We ran PBE+D3(BJ) on the neutral sulfur vacancy (next to 1 Sn and 2 Zr) in SnZrS2Se2 [Pm] (relative to the pure elements, supercell of 24 atoms) and found that its E_f is 1.85 eV. We ran MACE-MPA-0 (machine-learned potential) on a tin-on-gallium substitution in Al2GaSrSi [P-3m1] (substituted fraction x = 1/8) and found that its energy of substitution is 0.05 eV. We ran GGA-PBE on a NbTa2C3(010) slab [Immm] (6.7 Å thick layer) and found that its workfunction is 3.55 eV. We ran optB88-vdW on B substituting for Sn in SnGe [F-43m] (1 in 16) (remark: doubtful: it includes the strain energy of another functional's geometry) and found that its energy of substitution is 1.23 eV. When the (10-10) surface of V2C [P-3m1] (5.0 Å film) is calculated with GGA-PBEsol, the workfunction is 3.43 eV. When a neutral Ge vacancy (next to 1 C) in Ge3Si3C2 [P3m1] (32-atom cell) is calculated with DFT-LDA, the density of states within about 0.4 eV of the Fermi energy is 0.152 states/eV per atom. When a neutral Ge-on-Ga antisite in Li2Ga2SiGe [P-4m2] (24-atom cell, from the pure elements) is calculated with optB88-vdW (remark: doubtful: it includes the strain energy of another functional's geometry), the E_f is 0.99 eV. When an isolated sheet of Bi2Te3 [R-3m] (1L) is calculated with PBE0@PBE, the computed Eg^dir is 2.413 eV. Measurements on bulk Bi2Te3 (R-3m) find a smallest direct gap of 0.18 eV. When Mg3CdZn4O8 [P3m1] is calculated with GGA-PBEsol, the cell volume per atom is 12.3 Å³/atom. We ran GGA-PBE on Nb substituting for W in Ta2WMoN4 [P-6m2] (1 in 4) and found that its energy of substitution is -2.04 eV. When TiWS2Te2 [P-6m2] is calculated with RPBE, the density of states within about 0.4 eV of the Fermi energy is 0.523 states/eV per atom and the largest atomic spin magnetic moment is 0.022 μB. We ran MACE-MPA-0+D3(BJ) (machine-learned potential) on O substituting for N in ScInN2 [R-3m] (under +1.2% of biaxial strain in the (0001) plane ({111} on the underlying cubic axes), 1 in 14) and found that its energy of substitution is -2.55 eV. We ran GGA-PBEsol on the (100) surface of YVAl6 [I4mm] (6.0 Å film) and found that its γ_surf is 1.52 J/m². When a BPS4(100) slab [I-4] (5.3 Å thick layer) is calculated with PW91, the E_vac − E_CBM is 3.50 eV. When the (11-20) surface of PbCdS2 [R-3m] (4.0 Å film) is calculated with GGA-PBEsol, the computed Eg^dir is 2.251 eV. When ZrAl [P-6m2] is calculated with r2SCAN+rVV10, the density of states within about 0.4 eV of the Fermi energy is 0.959 states/eV per atom. We ran RPBE on an InSb(110) slab (11.4 Å thick layer) (remark: doubtful: it includes the strain energy of another functional's geometry) and found that its γ_surf is 0.29 J/m². We ran r2SCAN meta-GGA on SnSi [P1] (remark: doubtful: it includes the strain energy of another functional's geometry) and found that its E_f is 0.28 eV/atom. When Sn6CuAu5 [C2/m] is calculated with PBE+D3, the density of states within about 0.4 eV of the Fermi energy is 0.388 states/eV per atom. We ran GGA-PBEsol on a WGe2(100) slab [I4/mmm] (8.3 Å thick layer) and found that its workfunction is 4.79 eV. We ran DFT-LDA on an isolated sheet of MoWTe4 [Pmma] (2-layer slab) and found that its E_vac − E_CBM is 4.07 eV. When a slab model of the (010) surface of Sn2GeSi (thickness: approx. 8 Å, indexing: ordered cell, substitution: Pb for outermost Ge) is calculated with GGA-PBEsol, the avg. NN distance rNN is 2.681 angstrom, the geometric thickness (center to center of the outermost atoms) is 7.678 angstrom and the substituent–host nearest-neighbor distance in the film is 2.745 angstrom. We ran PET-OMat-S (machine-learned potential) on TaHfSi2 [R-3m] and found that its cell volume per atom is 18.0 Å³/atom. We ran GGA-PBE on the (110) surface of MnNiO2 [P4/mmm] (6.5 Å film) (remark: not the ground state) and found that its avg. NN distance rNN is 2.097 angstrom, its slab thickness between the outermost nuclei is 4.392 angstrom and its min. internuclear distance is 2.056 angstrom. We ran GGA-PBE on a neutral selenium-on-sulfur antisite defect (site 2 of 5) in Cd3Mg3S5Se [P3m1] (relative to the pure elements, supercell of 36 atoms) and found that its E_f is 0.19 eV. We ran DFT-LDA on MnTiSr2O6 [I4/m] and found that its largest atomic spin magnetic moment is 2.242 μB. We ran GGA-PBE on a NbTa2HfO8(010) slab [Imm2] (3.5 Å thick layer) and found that its γ_surf is 1.07 J/m². We ran PBEsol+D3(BJ) on an Al6As4SbP(010) slab [Cm] (12.3 Å thick layer) (remark: doubtful: it includes the strain energy of another functional's geometry) and found that its γ_surf is 1.05 J/m². When IrMo [R-3m] is calculated with WC, the density of states within about 0.4 eV of the Fermi energy is 0.819 states/eV per atom. We ran PET-OMat-S (machine-learned potential) on a neutral Cr vacancy in CrSi2 [I4/mmm] (27-atom cell, Cr-rich) and found that its E_f is 3.34 eV. When an isolated sheet of MoW2S6 [Cm] (1L) is calculated with vdW-DF-cx, the E_vac − E_CBM is 4.11 eV. When a silicon-on-aluminum substitution in AlMn2As [P21] (Si doping level: 25%) is calculated with GGA-PBE (remark: doubtful: the average over energy may be far from the value at the Fermi level itself, and can even change the other way), the density of states within about 0.4 eV of the Fermi energy is 0.669 states/eV per atom and the spin polarization around the Fermi energy is -16.09 %.